[DFT (r2SCAN)] La4Cd2As5 (P-3m1): bulk modulus = 67 GPa
[DFT (r2SCAN)] YNi4Au (F-43m), no spin: bulk modulus = 164 GPa
[DFT (r2SCAN)] Mg2Pt (I4/mcm): bulk modulus = 76 GPa
[DFT (r2SCAN)] Pd2PtAg (R-3m): bulk modulus = 179 GPa
[DFT (r2SCAN)] ScNi (Cmcm): bulk modulus = 101 GPa
[DFT (r2SCAN)] EuCu2Sb2 (P4/nmm): bulk modulus = 70 GPa
[r2SCAN+rVV10] dilead trioxide (Pb2O3) (Pmn2_1): bulk modulus = 35 GPa
[r2SCAN+rVV10] BiCu2O4 (I4_1/a): bulk modulus = 162 GPa